DFT results

At the transition-state theory on rev-vdW-DF2//r2SCAN+rVV10 (no better than guessing on published processes) level, the initial uptake of MoOF4 after the inhibitor (dimethylamino)trimethylsilane (100 Pa; a full layer wherever it stays) on clean Mo(110) vs. a-Si3N4, σ(NH2) = 4.3 nm⁻², σ(NH) = 4.3 nm⁻² (precursor gas at 10 Pa) (remark: this method missed its lab check on sticking probabilities; first steps on ideal surfaces, not a film's selectivity; one patch of a glass that a learned potential made; the slab has a lower form; this approach missed its lab check on selectivity; uptake on Mo(110) may be too high) shows a log10 of the uptake rate on Mo(110) over that on Si3N4 (250 °C) of 0.0, a log10 of the uptake rate on Mo(110) over that on Si3N4 (400 °C) of 0.1 and a log10 of the uptake rate on Mo(110) over that on Si3N4 (550 °C) of 0.2.